DFT results

Compound, Space group, Case, Method, Remark, Static dielectric constant, lab value
cubic NaBaScWO6, F-43m, -, DFT-PBEsol, -, 81.5, -
rhombohedral NaYBi2O6, R3, -, DFT-r2SCAN, doubtful, 22.0, -
triclinic Li2TaNbO6, P1, -, DFT-r2SCAN, -, 14.3, -
SrBiPO6, P312, -, DFT-r2SCAN, -, 11.7, -
SrCaZn2Cl8, I-4, +3.6% shear strain between [001] and [110], DFT-PBEsol, -, 9.5, -
orthorhombic Au2SiS3, Cmc2_1, -, r²SCAN+D3(BJ)-ATM, -, 7.3, -
CuAl3P2Se2, P-4m2, -1% biaxial strain in the (001) plane, DFT-PBEsol, doubtful, 10.3, -
B4 MgO, -, -, DFT-r2SCAN, -, 5.8, MgO (Fm-3m): static permittivity = 9.8 (at 10 GHz)
monoclinic HfZrGe2O8, Cm, pressurized to 20 GPa, DFT-r2SCAN, -, 10.8, -
orthorhombic SrO2, Cmcm, -1% equibiaxial strain in (001), r²SCAN+D3(BJ), -, 6.3, -
ferroelectric LiNbO3, R3c, +1% equibiaxial strain in (0001), DFT-PBEsol, -, 40.7, "unstrained LiNbO3 (R3c): static permittivity = 28 (single crystal, 298 K, component along modulating field)"
tetragonal YScSbAsO8, I-4m2, -, DFT-r2SCAN, -, 19.4, -
tetragonal AgAlS2, P-4m2, -, DFT-r2SCAN, -, 7.6, -
monoclinic CsKAuP, P2_1/m, -, DFT-PBEsol, doubtful, 13.8, -
tetragonal AcAgOS, P4/nmm, -, DFT-PBEsol, doubtful, 22.3, -
tetragonal BaSrLa4Zn2O10, I422, -, DFT-PBEsol, -, 55.8, -
Mg2Cd3S5, Imm2, "+2% biaxial strain in the (100) plane, other dimensions held", DFT-PBEsol, -, 8.8, -
monoclinic Li2MgSnSe2Te2, C2, -, DFT-PBEsol, doubtful, 9.3, -
Ac4N2O3, C2/m, -, DFT-PBEsol, -, 30.2, -
cubic SrAl2O4, Fd-3m, -, DFT-r2SCAN, -, 10.9, -
hexagonal Ba2CaCl6, P-62m, -, DFT-PBEsol, -, 11.2, -
BaMgBiF, P4/nmm, -1% biaxial strain in the (001) plane, r²SCAN+D3(BJ), -, 14.3, -
orthorhombic K2PtSe2, Immm, -, DFT-r2SCAN, -, 9.0, -
Zn6Se2Te3S, P1, -, DFT-PBEsol, doubtful, 11.1, -